formula & symmetry & method & result \\
\hline
stannite Cu2HgGeTe4 & I-42m & r2SCAN meta-GGA & Voigt–Reuss–Hill shear modulus 22.09 GPa; Young's modulus (Voigt–Reuss–Hill average) 57.89 GPa; elastic stiffness coefficient c11 70.45 GPa; elastic stiffness coefficient c12 41.18 GPa; elastic stiffness coefficient c13 41.97 GPa; elastic stiffness coefficient c33 67.30 GPa \\
triclinic AgGaCl3Br & P1 & PET-OMAD-S (machine-learned potential) & Voigt–Reuss–Hill shear modulus 2.83 GPa; Young's modulus (Voigt–Reuss–Hill average) 7.21 GPa; Poisson's ratio (Voigt–Reuss–Hill average) 0.274; polycrystalline P-wave velocity 1.637 km s⁻¹; polycrystalline transverse sound velocity 0.913 km s⁻¹; ΘD (elastic) 97.77 K \\